DFT results

| Crystal | Space group | Case | Theory | Remark | Result |
|---|---|---|---|---|---|
| PdB | Cmcm | on the lattice of NiB | DFT (PBEsol) | - | density of states within about 0.2 eV of the Fermi level 0.215 states/eV per atom; mean Fermi velocity 6.882 10⁵ m/s |
| Ba3CaSe4 | P4/mmm | -4.5% uniaxial strain along [110] | r2SCAN meta-GGA | without LO-TO splitting | highest zone-center phonon frequency 186 cm-1 |
| CsRbLi4BiSb | Pmm2 | under 8 GPa | PET-OMat-S (machine-learned potential) | - | lowest optical phonon at the zone centre (negative if imaginary) 52.31 cm⁻¹ |
| SrCa2In2As4 | C2/m | - | HSE06 hybrid DFT | - | volume 29.3 Å³/atom |
| In2HfO5 | Cmcm | - | DFT-LDA | - | calculated band gap 2.43 eV |
| BeCd3S2Te2 | R3m | - | DFT (PBEsol) | - | volume 26.2 Å³/atom |
| CdSbSe3 | R-3 | - | HSE06+D3(BJ) | - | volume 26.1 Å³/atom |
| B19 MoRh | - | - | PET-OMAD-S (machine-learned potential) | - | bulk modulus 248 GPa |
| BaCaMg | I4mm | +2% equibiaxial strain in (110) | DFT-LDA | - | volume 38.7 Å³/atom |
| ordered Sn0.125Ge0.125Si0.75 | Pm | - | LC-ωPBE | - | calculated band gap 4.67 eV |
| Ti6W3NiPd2 | Immm | - | r2SCAN meta-GGA | - | formation energy -0.24 eV/atom |
| MgZn5O6 | P-3m1 | - | DFT (PBEsol) | - | hole mass (harmonic mean over directions) 1.081 m_e; shear modulus (Hill average) 74.06 GPa; Young's modulus (Hill average) 195.6 GPa; elastic constant C11 294.1 GPa; elastic constant C12 130.7 GPa |